Relaxed structures from a DFT study of InAlP2 (P-4m2) with Si on 3.12% of the P sites (6.8×10²⁰ cm⁻³); ordered alloy, periodic array of neutral dopants, at the undoped r2SCAN lattice

They can include metastable forms, forms that only their symmetry keeps from distorting, and reference structures, such as a clean host or a free molecule. Many lattices were held, and may come from another functional.

A doped cell (16 Al, 16 In, 31 P and 1 Si atoms, net moment 1 μB), relaxed in r2SCAN on the undoped crystal's lattice:
64
Lattice="0 0 -11.3876 8.0328 8.0328 5.6938 8.0328 -8.0328 -5.6938" pbc="T T T"
Si 8.034 -6.024 -15.436
P 5.999 -4.008 -12.905
P 10.069 -4.008 -12.905
In 8.034 -8.023 -11.393
In 3.996 -3.997 -11.368
In 8.034 -4.023 -11.393
P 8.034 -6.024 -9.836
P 4.006 -1.986 -9.832
P 8.034 -2.01 -9.842
P 12.061 -1.985 -9.831
P 4.064 2.011 -9.833
P 8.034 2.009 -9.844
P 12.004 2.01 -9.834
Al 6.022 -1.997 -8.556
Al 10.046 -1.996 -8.555
Al 2.008 -1.982 -8.534
Al 14.06 -1.982 -8.534
Al 2.083 2.014 -8.505
Al 6.05 2.01 -8.537
Al 10.018 2.01 -8.537
Al 13.985 2.014 -8.505
P 6.003 -4.014 -7.281
P 10.065 -4.014 -7.281
P 2.034 -0.002 -7.214
P 6.033 -0.003 -7.244
P 10.034 -0.003 -7.244
P 14.034 -0.002 -7.214
P 6.033 4.023 -7.244
P 10.034 4.022 -7.243
In 8.034 -7.964 -5.779
In 8.034 -4.075 -5.777
In 4.038 -0.015 -5.677
In 8.033 -0.024 -5.688
In 12.03 -0.015 -5.677
In 4.039 4.036 -5.674
In 8.033 4.049 -5.688
P 4.037 2.009 -4.15
P 12.03 2.01 -4.15
P 8.034 -2.068 -4.146
P 4.028 -2.025 -4.139
P 12.039 -2.026 -4.139
P 8.035 2.012 -4.147
P 8.034 6.092 -4.147
Al 2.025 2.009 -2.874
Al 14.042 2.009 -2.874
Al 6.026 -2.028 -2.839
Al 10.042 -2.029 -2.839
Al 6.032 2.011 -2.847
Al 10.037 2.011 -2.845
P 2.033 -0.001 -1.588
P 6.032 -0.004 -1.563
P 10.036 -0.005 -1.563
P 14.035 -0.001 -1.589
P 6.033 4.026 -1.564
P 10.036 4.027 -1.563
In 4.02 0.011 -0.007
In 8.034 -0.002 -0.005
In 12.048 0.011 -0.007
In 4.022 4.01 -0.008
In 8.035 4.021 -0.005
In 12.047 4.011 -0.007
P 8.034 6.029 1.545
Al 6.022 6.016 2.831
Al 10.045 6.016 2.832
